Simulation summary

At the r2SCAN meta-GGA level, CuK2P (space group #63) shows a hydrogenic donor binding energy of 78.35 meV, an orbit radius of a donor electron in the hydrogenic model of 9.3 Å and an effective static dielectric constant seen by a point charge of 10.1.